{"formula": "orthorhombic potassium metatitanate (110) surface", "sg": "Cmcm, orthorhombic", "xc": "r2SCAN+rVV10", "surface formation energy [J m-2]": 0.60}
{"formula": "hexagonal InLu4N3 (10-10) surface", "sg": "P6_3/mmc, hexagonal", "xc": "r²SCAN", "surface formation energy [J m-2]": 1.42}
{"formula": "monoclinic Ru3BaO9 (001) surface", "sg": "P2_1/m, monoclinic", "xc": "r²SCAN", "surface formation energy [J m-2]": 0.51}
{"formula": "Y2Si", "sg": "Cmcm", "case": "(021) surface, another cut", "xc": "GGA-PBEsol", "surface formation energy [J m-2]": 1.13}
{"formula": "hexagonal Pb3BaO4 (10-10) surface", "sg": "P-62c, hexagonal", "case": "a different cut", "xc": "r2SCAN+rVV10", "surface formation energy [J m-2]": 0.68}
{"formula": "Zr3CAs", "sg": "Cmcm", "case": "(021) surface", "xc": "r²SCAN", "surface formation energy [J m-2]": 1.98}
{"formula": "cubic AuFe7 (411) surface", "sg": "Im-3m, cubic", "xc": "r²SCAN", "surface formation energy [J m-2]": 2.17}
{"formula": "triclinic Ni7CoSi8 (02-1) surface", "sg": "P-1, triclinic", "case": "without spin polarization", "xc": "r²SCAN", "surface formation energy [J m-2]": 2.05}
{"formula": "Cu2MgSnS4", "sg": "I-4", "case": "(213) surface", "xc": "r²SCAN", "remark": "may be polar", "surface formation energy [J m-2]": 0.59}
{"formula": "orthorhombic TlBrCl (010) surface", "sg": "Fmm2, orthorhombic", "xc": "r2SCAN+rVV10", "surface formation energy [J m-2]": 0.12}
{"formula": "orthorhombic CuHf2Si4 (151) surface", "sg": "Cmcm, orthorhombic", "xc": "r²SCAN", "surface formation energy [J m-2]": 1.86}
{"formula": "cubic Bi7CuNi8Y8 (111) surface", "sg": "F-43m, cubic", "case": "without spin polarization", "xc": "r²SCAN", "surface formation energy [J m-2]": 1.32}